ωB97M-V/SMD//B3LYP-D4 with 12 explicit outer waters gives the aqueous equilibrium [RuF2(OH)2(H2O)2] + HF ⇌ [RuF3(OH)(H2O)2] + H2O (remark: not checked against measurements, and ωB97M-V/SMD's mean absolute error on binding constants is 1.8 log units) a base-10 logarithm of the equilibrium constant at 25 °C of -0.4 and a Δ_rG⦵(25 °C) of 2.3 kJ/mol.
r2SCAN-D4/SMD//B3LYP-D4 with 12 explicit outer waters gives the reaction [TeO(OH)5]⁻ + H4SiO4 ⇌ [TeO(H3SiO4)(OH)4]⁻ + H2O in aqueous solution (ligand, in any protonation state: silicate) (remark: not checked against measurements, and ωB97M-V/SMD's mean absolute error on binding constants is 1.8 log units) a base-10 logarithm of the equilibrium constant at 25 °C of -3.8.
ωB97M-V/C-PCM//B3LYP-D4 with no outer waters gives the reaction [MoO2(HPO4)(OH)(H2O)2]⁻ + H3PO4 ⇌ [MoO2(H2PO4)2(OH)(H2O)]⁻ + H2O in aqueous solution (ligand, in any protonation state: phosphate) (remark: not checked against measurements, and ωB97M-V/SMD's mean absolute error on binding constants is 8.1 log units) a base-10 logarithm of the equilibrium constant at 25 °C of 6.6.
LC-ωPBE-D3(BJ)/SMD//B3LYP-D4 with no outer waters gives the reaction [CrO2F2(OH)]⁻ + HF ⇌ [CrO2F3]⁻ + H2O in aqueous solution (remark: not checked against measurements, and ωB97M-V/SMD's mean absolute error on binding constants is 8.1 log units) a base-10 logarithm of the equilibrium constant at 25 °C of 6.0.
r2SCAN-D4/SMD//B3LYP-D4 with 12 explicit outer waters gives the aqueous equilibrium [Si(OH)4] + C2H5NO2 ⇌ [Si(C2H4NO2)(OH)3] + H2O (ligand, in any protonation state: acetohydroxamate) (remark: not checked against measurements, and ωB97M-V/SMD's mean absolute error on binding constants is 1.8 log units) a base-10 logarithm of the equilibrium constant at 25 °C of -2.0.
ωB97M-V/C-PCM//B3LYP-D4 with no outer waters predicts that the reaction [TiOF(OH)3]²⁻ + HF ⇌ [TiOF2(OH)2]²⁻ + H2O in aqueous solution (remark: not checked against measurements, and ωB97M-V/SMD's mean absolute error on binding constants is 8.1 log units) has a base-10 logarithm of the equilibrium constant at 25 °C of 13.1.
DLPNO-CCSD(T)/CBS//B3LYP-D4 plus ωB97M-V/SMD solvation with no outer waters gives the aqueous equilibrium [SiF4(OH)]⁻ + HF ⇌ [SiF5(H2O)]⁻ (remark: not checked against measurements, and ωB97M-V/SMD's mean absolute error on binding constants is 8.1 log units) a base-10 logarithm of the equilibrium constant at 25 °C of 3.3.
r2SCAN-D4/SMD//B3LYP-D4 with 12 explicit outer waters gives the aqueous equilibrium [AsO2(OH)2]⁻ + C2H5NO2 + H2O ⇌ [As(C2H4NO2)(OH)5]⁻ (ligand, in any protonation state: glycinate) (remark: not checked against measurements, and ωB97M-V/SMD's mean absolute error on binding constants is 1.8 log units) a base-10 logarithm of the equilibrium constant at 25 °C of -10.7.